First-principles data

[one-shot HSE06 on r²SCAN+rVV10 orbitals and geometries] a free-standing (110) film of 5 cation layers cut from cubic (Fm-3m) HfO2, bare, held to its symmetry (remark: not checked against measurements; keeps its phase only while its symmetry is held): specific surface energy (mean of both faces) = 1.61 J m⁻², energy difference E − Em (m: bulk monoclinic P21/c phase) = 958.9 meV per cation
[LDA on r²SCAN+rVV10 geometries] a free-standing (-101) film of 8 cation layers cut from monoclinic (P21/c) Hf0.5Zr0.5O2, Hf and Zr in alternate planes, at -3% biaxial strain, bare (remark: not checked against measurements): specific surface energy (mean of both faces, relative to the equally strained crystal) = 1.63 J m⁻², energy above the unstrained bulk P21/c phase = 447.3 meV per cation, parent-crystal energy at the film's strain, referenced to the bulk monoclinic P21/c phase at zero strain = 27.7 meV per cation, magnitude of the vacuum-level offset between the two faces = 0.00 eV